DFT results

With r2SCAN meta-GGA, we obtain for a Ga atom (neighbours O at 1.97, 1.99, 2.00 and 2.00 Å; H at 1.57 Å; nearest metal Ga at 2.99 Å; 1.57 Å from the defect) at interstitial H (charge -1; as H on metal; nearest metals Ga at 1.6 Å, Ga at 2.7 Å, Ga at 2.9 Å, Zn at 3.2 Å and Zn at 3.4 Å) in amorphous In-Ga-Zn oxide (In:Ga:Zn = 1:2:1) (remark: such values missed their lab check; a learned potential made the glass; usually not the lowest form at this charge) a quadrupole coupling C_Q of ⁷¹Ga of -34.1 MHz and a field-gradient asymmetry η of 0.62.
Calculations on a Ga atom (neighbours O at 1.82, 1.83, 1.83 and 1.89 Å; nearest metal Ga at 3.31 Å; 2.41 Å from the defect) at interstitial H (charge +1; as a hydroxyl; nearest metals Ga at 2.4 Å, Ga at 2.5 Å, Ga at 3.2 Å, Ga at 3.2 Å and In at 3.5 Å) in amorphous phase of In-Ga-Zn-O with 2:3:1 cation stoichiometry with r2SCAN meta-GGA (remark: such values missed their lab check; a learned potential made the glass; includes a lasting rearrangement of the glass) yield a quadrupole coupling C_Q of ⁷¹Ga of 11.5 MHz and a field-gradient asymmetry η of 0.61.